crystal, symmetry, theory, result
C6H16N2O7P2Zn, "P-1, triclinic", r2SCAN+rVV10, 44 component of the elastic stiffness tensor in Voigt notation 11.4 GPa; 55 component of the elastic stiffness tensor in Voigt notation 22.2 GPa; 66 component of the elastic stiffness tensor in Voigt notation 31.7 GPa; 14 component of the elastic stiffness tensor in Voigt notation 11.1 GPa; 15 component of the elastic stiffness tensor in Voigt notation -16.9 GPa; 16 component of the elastic stiffness tensor in Voigt notation -27.2 GPa
BaAg6Sn4, P-6m2, r2SCAN, Drude plasma frequency 4.59 eV; root-mean-square Fermi velocity 6.70 ×10⁵ m/s; ρ·λ 17.1 ×10⁻¹⁶ Ω m²; lowest Drude plasma frequency 4.22 eV; Drude plasma energy (maximum over directions) 5.25 eV; resistivity × MFP along the best axis 13.6 ×10⁻¹⁶ Ω m²